Crystal; Case; Functional; Remark; Zr 3d5/2 core-level shift with respect to the substrate line [eV]; Zr 3d5/2 core-level shift excluding final-state screening, relative to the same line of the substrate [eV]; ΔBE_final(Zr 3d5/2) vs. substrate peak [eV]
hydroxylated monoclinic ZrO2(-111), with 4.5 bridging OH per nm²; "surface Zr atom (bonded to 7 O, and to O of the adsorbate; 1.9 Å below the adsorbate-free surface's top heavy atom) beside reacted H2O2 (split into HO2 (on Zr) and H (on O)), coverage 0.75 per nm²"; r2SCAN ΔSCF on r2SCAN+rVV10 geometries; "its lab check passed, but had no case like this; other products may be lower; less sure for a transition metal in a compound"; 0.23; 0.16; 0.07